Simulation summary

RPBE//rev-vdW-DF2 run on CH3CHCHC(ads) → CH2CHCHC(ads) + H(ads) on CoSi(100) with mixed Co/Si termination (remark: not checked against measurements) finished: ΔE_rxn (species adsorbed separately) = 0.56 eV